Calculations on PbHfO3 (No. 87) with MS2 yield a mean electron effective mass of 0.39 electron masses.
Calculations on Ge3SiO8 (No. 148) (-1.6% uniaxial deformation along [1-100]) with PBE+D3 yield a mean electron effective mass of 0.20 electron masses.
With PBE, we obtain for Cs2AgYCl6 (No. 123) a mean electron effective mass of 0.77 electron masses.
Calculations on Sn2PtS6 (P-3m1) with GLLB-SC yield a mean electron effective mass of 0.43 electron masses.
Calculations on Sr2ZrSnO6 (No. 83) (biaxially strained by +2% in the (001) plane, cell otherwise fixed) with AM05 yield a mean electron effective mass of 0.43 electron masses.
Calculations on MgGe2ZnO4 (P3m1) with PBE yield a mean electron effective mass of 0.53 electron masses.
Calculations on InGaAl2N4 (Pm) with GLLB-SC yield a mean electron effective mass of 0.24 electron masses.
Calculations on a 2D form of NbMo2ReS8 (isotropic in-plane strain of +2%) with PBE (remark: doubtful) yield a mean electron effective mass of 1.03 electron masses.
With PBE+D3(BJ), we obtain for WMo3S8 (No. 187) (under uniaxial strain of +1.5% in the [11-20] direction, other dimensions fixed) (remark: doubtful) a mean electron effective mass of 0.63 electron masses.
With PBEsol, we obtain for HfCSi4N8 (No. 6) a mean electron effective mass of 0.70 electron masses.
Calculations on In3GaSe2S2 (R3m) (+3% biaxial strain in the (0001) plane) with PBE+D3(BJ) yield a mean electron effective mass of 0.25 electron masses.
With rev-vdW-DF2, we obtain for WS3 (No. 113) a mean electron effective mass of 1.38 electron masses.
Calculations on WSSe (No. 187) with LDA+SOC (remark: doubtful) yield a mean electron effective mass of 0.51 electron masses.
Calculations on Sr2HfTiO6 (No. 123) (-0.5% uniaxial deformation along [100]) with PBE+U yield a mean electron effective mass of 0.64 electron masses.
Calculations on CsRbO (No. 216) (biaxially strained by -0.5% in the (001) plane) with r2SCAN yield a mean electron effective mass of 0.36 electron masses.
With PBE, we obtain for HfZrO4 (No. 119) a mean electron effective mass of 0.64 electron masses.